hydroxylated monoclinic HfO2(-111), with 2.3 terminal OH and 2.3 bridging OH per nm², reaction O-H* + MoF6 → O-MoF5* + HF (with that O pulled off the surface), 1.31 nm² cell, gas at 10 Pa / transition-state theory on r2SCAN+rVV10 (remark: this method missed its lab check on sticking probabilities; a lower path may exist; includes a rearrangement of the surface; the adsorbed and transition states count from slightly different forms of the surface; the adsorbed molecule has a nearly broken bond; with estimated vibrations) / log10(net TOF / s⁻¹) at 150 °C, without competing reactions: 4.2 / log10(net TOF / s⁻¹) at 250 °C, without competing reactions: 4.2 / log10(net TOF / s⁻¹) at 350 °C, without competing reactions: 4.2 / log10(net TOF / s⁻¹) at 450 °C, without competing reactions: 4.1
wurtzite ZnO(0001) surface hydroxylated with 5.6 OH/nm² at bridging sites, reaction [C6H5N]H* + MoCl5 → [C6H5N]MoCl4* + HCl at a full inhibitor layer of aniline (bound by aniline + OH* → C6H6N* + H2O; 4.9 per nm²), 1.44 nm² cell, gas at 10 Pa / transition-state theory on HSE06-D3(BJ)//r2SCAN+rVV10 (remark: not checked against measurements; from a constrained structure, not a true saddle; the adsorbed precursor is ionized, so this holds only at about one per cell; the final products' energy is unknown; the polar slab has an unscreened field; with estimated vibrations) / log10(net TOF / s⁻¹) at 250 °C, without competing reactions: -32.1 / log10(net TOF / s⁻¹) at 400 °C, without competing reactions: -25.1 / log10(net TOF / s⁻¹) at 550 °C, without competing reactions: -20.6
clean (0001) surface of ruthenium, reaction [C8H20NSi]* + HfCp(NMe2)3 → NMe2* + [C8H20NSi]Hf(C5H5)(NMe2)2* (HfCp(NMe2)3 = (cyclopentadienyl)tris(dimethylamido)hafnium) at a full inhibitor layer of butyl(dimethylamino)dimethylsilane (bound by SiMe2(nBu)(NMe2) → SiC8H20N* + ½ H2; 1.9 per nm²), 1.57 nm² cell, gas at 10 Pa / transition-state theory on rev-vdW-DF2//r2SCAN+rVV10 (remark: not checked against measurements; from a constrained structure, not a true saddle; the final products' energy is unknown; with estimated vibrations) / log10(net TOF / s⁻¹) at 150 °C, without competing reactions: -34.1 / log10(net TOF / s⁻¹) at 250 °C, without competing reactions: -28.9 / log10(net TOF / s⁻¹) at 350 °C, without competing reactions: -25.4
clean (110) surface of tungsten, reaction Hf(NMe2)4 → Hf(NMe2)3* + NMe2* (Hf(NMe2)4 = tetrakis(dimethylamido)hafnium) at a full inhibitor layer of octylphosphonic acid (bound by OctPO3H2 → PC8H18O3* + ½ H2; 5.4 per nm²), 1.48 nm² cell, gas at 10 Pa / transition-state theory on optB88-vdW//r2SCAN+rVV10 (remark: not checked against measurements; a surface atom is drawn up, over an unknown barrier; from a constrained structure, not a true saddle; its electronic state is in doubt; the final products' energy is unknown; the inhibitors move aside, over an unknown barrier; with estimated vibrations) / log10(net TOF / s⁻¹) at 150 °C, without competing reactions: -181.8 / log10(net TOF / s⁻¹) at 250 °C, without competing reactions: -148.4 / log10(net TOF / s⁻¹) at 350 °C, without competing reactions: -125.7
TiN(100) (clean surface), reaction TiI4 → TiI3* + I* at a full inhibitor layer of butanethiol (bound by BuSH → C4H9S* + ½ H2; 5.6 per nm²), less one molecule per cell,, 1.78 nm² cell, gas at 10 Pa / transition-state theory on r2SCAN+rVV10 (remark: not checked against measurements; the inhibitors move aside, over an unknown barrier; the product can fall back, so it assumes a further step that takes 1 s; the reference layer relaxed to a lower form; with estimated vibrations) / log10(net TOF / s⁻¹) at 250 °C, without competing reactions: -14.4 / log10(net TOF / s⁻¹) at 400 °C, without competing reactions: -14.3 / log10(net TOF / s⁻¹) at 550 °C, without competing reactions: -14.1
clean (0001) surface of cobalt, reaction [C2H3O2]* + CoCp2 → C5H5* + [C2H3O2]Co(C5H5)* (CoCp2 = bis(cyclopentadienyl)cobalt) at a full inhibitor layer of acetic acid (bound by AcOH → C2H3O2* + ½ H2; 6.8 per nm²), 1.47 nm² cell, gas at 10 Pa / transition-state theory on rev-vdW-DF2//r2SCAN+rVV10 (remark: not checked against measurements; a structure isn't fully relaxed; from a constrained structure, not a true saddle; its electronic state is in doubt; the final products' energy is unknown; with estimated vibrations) / log10(net TOF / s⁻¹) at 150 °C, without competing reactions: -46.5 / log10(net TOF / s⁻¹) at 250 °C, without competing reactions: -37.9 / log10(net TOF / s⁻¹) at 350 °C, without competing reactions: -32.0
SiOCH, modeled as methylated amorphous SiO₂ with 2.8 Si-CH₃ and 1.4 OH per nm², reaction O-H* + Ir(MeCp)(chd) → O-Ir(MeCp)(chd·H)* (Ir(MeCp)(chd) = (1,3-cyclohexadiene)(methylcyclopentadienyl)iridium), 1.45 nm² cell, gas at 10 Pa / transition-state theory on rev-vdW-DF2//r2SCAN+rVV10 (remark: this method missed its lab check on sticking probabilities; one patch of a glass that a learned potential made; the product can fall back, so it assumes a further step that takes 1 s; the slab may have a lower form) / log10(net TOF / s⁻¹) at 150 °C, without competing reactions: -11.6 / log10(net TOF / s⁻¹) at 250 °C, without competing reactions: -12.4 / log10(net TOF / s⁻¹) at 350 °C, without competing reactions: -12.9 / log10(net TOF / s⁻¹) at 450 °C, without competing reactions: -13.3
Mo(110) with a (2×1) overlayer of 0.5 ML O in threefold hollow sites, reaction Ru(EtCp)2 → C14H17Ru* + H* (by C-H scission, on the surface's metal atoms; Ru(EtCp)2 = bis(ethylcyclopentadienyl)ruthenium) at a full inhibitor layer of butanethiol (bound by BuSH → C4H9S* + ½ H2; 5.0 per nm²), less one molecule per cell,, 1.82 nm² cell, gas at 10 Pa / transition-state theory on rev-vdW-DF2//r2SCAN+rVV10 (remark: not checked against measurements; an unconfirmed saddle; assumes that the H is carried off; the reference layer relaxed to a lower form; with estimated vibrations) / log10(net TOF / s⁻¹) at 150 °C, without competing reactions: -20.9 / log10(net TOF / s⁻¹) at 250 °C, without competing reactions: -17.1 / log10(net TOF / s⁻¹) at 350 °C, without competing reactions: -14.4
bare Cu(100), reaction Ru(tmm)(CO)3 → Ru(tmm)(CO)2* + CO* (Ru(tmm)(CO)3 = tricarbonyl(trimethylenemethane)ruthenium) at a full inhibitor layer of aniline (bound by aniline → C6H6N* + ½ H2; 3.9 per nm²), less one molecule per cell,, 1.01 nm² cell, gas at 10 Pa / transition-state theory on optB88-vdW//r2SCAN+rVV10 (remark: not checked against measurements; from a constrained structure, not a true saddle; the inhibitors move aside, over an unknown barrier; the product can fall back, so it assumes a further step that takes 1 s; the top may be a constrained point on the way into the layer; with estimated vibrations) / log10(net TOF / s⁻¹) at 150 °C, without competing reactions: -11.8 / log10(net TOF / s⁻¹) at 250 °C, without competing reactions: -12.1 / log10(net TOF / s⁻¹) at 350 °C, without competing reactions: -12.2